DFT results

compound; space group; case; method; remark; result; measured
CaLu2SbN; P4/mmm; -; r²SCAN; -; "mass density 8.364 g/cm3; average nearest-neighbor distance ⟨dNN⟩ 2.527 Å; lattice parameter along the a axis 4.614 Å; c-axis lattice parameter 4.903 Å; average Lu-site bond length (2 nearest neighbors) 2.307 Å"; -
CuInSe2; P-4m2, tetragonal; +1.5% biaxial strain in the (001) plane; HSE06; -; calculated smallest direct gap 0.576 eV; unstrained CuInSe2 (I-42d): band gap 1.0 eV
Be3Mg2CdSe6; C2, monoclinic; -; DD-RSH-CAM; -; calculated E_gap 3.9 eV; -
Rh3Pt6ZnCd2; C2/m, monoclinic; -; MACE-MPA-0 (machine-learned potential); -; mean atomic volume 16 Å3/atom; -
Sr3PtO4; I4/mmm, tetragonal; -; PBEsol; without LO-TO splitting; top zone-centre optical mode 682 1/cm; -
HgZn3STe3; Amm2, orthorhombic; -; MACE-MPA-0 (machine-learned potential); -; ΔEf -0.4 eV per atom; -
Sn2Ge2Te7Se; P1, triclinic; -; PBEsol; -; mean atomic volume 33 Å3/atom; -
ordered Mg0.8Zn0.2O; I4/m, tetragonal; -; rSCAN; doubtful: it includes the strain energy of another functional's geometry; ΔEf -2.8 eV per atom; -